Calculated properties

In experiments on AgI (ZnS type), the formation enthalpy is -61.9 kJ/mol. AgI [No. 8] was studied in r²SCAN, where its enthalpy of formation equals -0.3 eV atom⁻¹.
BaPd₂Ge₂ [No. 139] was studied in PBE, where its enthalpy of formation equals -0.7 eV atom⁻¹.
β-InCl [No. 63] (gap: HSE06, wavelength: 589, thickness: 500) was studied in r2SCAN+rVV10 with independent particles and HSE06's gap, where its ion-clamped dielectric constant within the independent-particle approximation (IPA) equals 5.08.
Within PBEsol, Sr₅Ga₅Si₃H₂ [No. 160] is found to have a volumetric mass density of 4.34 g cm⁻³ and a density of states at the Fermi energy of 0.32 per eV per atom.
Within PBEsol, MgHgIn [No. 99] (wavelength: 250, thickness: 10) is found to have a chroma of 1, a planar-surface αs of 11 %, a visible light transmission (VLT) at 10 nm film thickness of 18 %, a width of the photon-energy interval showing hyperbolic behaviour of 0.00 eV and a polarization contrast in reflectance at 250 nm of 0 points.
Within r²SCAN, Li2PtGa [P42/mmc] is found to have an enthalpy of formation of -0.7 eV atom⁻¹.
gamma-Ge3N4 [Fd-3m] was studied in r2SCAN, averaged at 300 K, where its mean hole effective mass mh* equals 1.13 m_e.
Mo₆Be₂C₇ [No. 166] was studied in r²SCAN, where its enthalpy of formation equals -0.2 eV atom⁻¹.